A neutral F vacancy (next to 1 Ba and 2 Sr) in BaSrF4 (Pmn21) (24-atom cell, from the pure elements) was studied in SevenNet-l3i5 (machine-learned potential), where its formation energy equals 5.77 eV.
Within r2SCAN+SOC, neutral v<sub>Sn</sub> (site 3 of 3) in ordered Si<sub>0.5</sub>Sn<sub>0.5</sub> (Imm2, #44) (Si-rich limit, 30-atom supercell) (remark: doubtful: it includes the strain energy of another functional's geometry) is found to have a formation energy of 2.26 eV.
Within DFT (r2SCAN), neutral v<sub>Hg</sub> (site 4 of 4) in Hg<sub>2</sub>ZnTe<sub>3</sub> (P1, #1) (supercell size: 24 atoms, reference: pure elements) is found to have a formation energy of 1.52 eV.
Neutral v<sub>W</sub> (site 1 of 2) in ordered W<sub>0.75</sub>Mo<sub>0.25</sub>S<sub>2</sub> (P-6m2, #187) (supercell size: 48 atoms, reference: pure elements) was studied in PET-OMat-S+D3(BJ) (machine-learned potential), where its formation energy equals 6.31 eV.
Within revPBE, a neutral F vacancy (site 1 of 3) in InBF4 (Pnma) (24-atom cell, from the pure elements) (remark: doubtful: it includes the strain energy of another functional's geometry) is found to have a formation energy of 5.65 eV.
Neutral Se<sub>Te</sub> (next to 3 Mo) in TiMoSe<sub>2</sub>Te<sub>2</sub> (P3m1, #156) (supercell size: 24 atoms, reference: pure elements) was studied in PBE+D3(BJ), where its formation energy equals -0.55 eV.
Within vdW-DF2, neutral v<sub>Hf</sub> (site 2 of 2) in Hf<sub>2</sub>ZrTiS<sub>8</sub> (P2/m, #10) (supercell size: 24 atoms, reference: pure elements) (remark: doubtful: it includes the strain energy of another functional's geometry) is found to have a formation energy of 7.71 eV.
Within DFT (r2SCAN), neutral v<sub>Si</sub> (next to 4 Nb and 2 Pt) in NbPt<sub>2</sub>Si<sub>3</sub> (Pmc2<sub>1</sub>, #26) (supercell size: 24 atoms, reference: pure elements) is found to have a formation energy of 2.74 eV.
Neutral v<sub>O</sub> (site 1 of 2) in BaSr<sub>2</sub>Ti<sub>3</sub>O<sub>9</sub> (P-3m1, #164) (supercell size: 30 atoms, reference: pure elements) was studied in SevenNet-l3i5 (machine-learned potential), where its formation energy equals 4.89 eV.
Within DFT (r2SCAN), a neutral Te interstitial in wurtzite CdTe (P63mc) (36-atom cell, Cd-rich) is found to have a formation energy of 2.85 eV.
Within RPBE, a neutral Ti-on-Zr antisite in ZrTiO4 (I-4m2) (under +1.6% of biaxial strain in the (001) plane, 30-atom cell, from the pure elements) (remark: doubtful: it includes the strain energy of another functional's geometry) is found to have a formation energy of 0.97 eV.
Neutral S<sub>Sn</sub> (site 3 of 4) in ordered SnS<sub>0.25</sub>Se<sub>1.75</sub> (Pm, #6) (supercell size: 24 atoms, reference: pure elements) was studied in r2SCAN+D3(BJ), where its formation energy equals 2.77 eV.
Within PBE+D3(BJ), neutral Li<sub>i</sub> in ordered GaTe<sub>0.5</sub>Se<sub>0.5</sub> (P-6m2, #187) (supercell size: 32 atoms, reference: pure elements) (remark: doubtful) is found to have a formation energy of -0.71 eV.
Within DFT (LDA), neutral Co<sub>Ni</sub> in CoNiSi<sub>4</sub> (P4/mmm, #123) (supercell size: 24 atoms, reference: pure elements) (remark: doubtful: it includes the strain energy of another functional's geometry) is found to have a formation energy of -0.28 eV.
Neutral v<sub>Si</sub> in 2H-silicon carbide (P6<sub>3</sub>mc, #186) (Si-rich limit, 36-atom supercell) was studied in PET-OMat-S (machine-learned potential), where its formation energy equals 7.61 eV.
Neutral v<sub>Ti</sub> in ordered Zr<sub>0.5</sub>Ti<sub>0.5</sub>N (P-6m2, #187) (supercell size: 36 atoms, reference: pure elements) was studied in DFT (PBEsol), where its formation energy equals 5.09 eV.
Within DFT (r2SCAN), a neutral Zn vacancy in LaTh3Zn2 (Fmm2) (24-atom cell, from the pure elements) is found to have a formation energy of 1.27 eV.
Within PET-OMAD-S (machine-learned potential), a neutral Pb vacancy in Pb2SnTiO6 (P4mm) (40-atom cell, from the pure elements) is found to have a formation energy of 3.95 eV.
A neutral Cu interstitial in PbBi2Te4 (R3m) (28-atom cell, from the pure elements) was studied in DFT (LDA) (remark: doubtful: it includes the strain energy of another functional's geometry), where its formation energy equals 0.87 eV.
Within DFT (PBE), neutral v<sub>Al</sub> (site 2 of 3) in zirconium trialuminide (C2/m, #12) (Al-rich limit, 32-atom supercell) is found to have a formation energy of 2.31 eV.
The neutral arsenic vacancy in Sr₃AsBr₃ (Pm-3m) (28-atom cell, from the pure elements) was studied in PET-OMat-S+D3(BJ) (machine-learned potential), where its formation energy equals 4.13 eV.
Neutral In<sub>Sc</sub> in YSc<sub>2</sub>In<sub>2</sub>N<sub>5</sub> (C2/m, #12) (supercell size: 30 atoms, reference: pure elements) was studied in DFT (PBE) (remark: doubtful: it includes the strain energy of another functional's geometry), where its formation energy equals 4.70 eV.
Neutral Sb<sub>P</sub> in Al<sub>5</sub>PAs<sub>3</sub>Sb (R3m, #160) (supercell size: 40 atoms, reference: pure elements) was studied in LAK (remark: doubtful: it includes the strain energy of another functional's geometry), where its formation energy equals 1.55 eV.
Neutral Al<sub>Ga</sub> (4-fold site) in GaAlO<sub>3</sub> (Cm, #8) (supercell size: 30 atoms, reference: pure elements) was studied in DFT (LDA) (remark: doubtful: it includes the strain energy of another functional's geometry), where its formation energy equals -2.83 eV.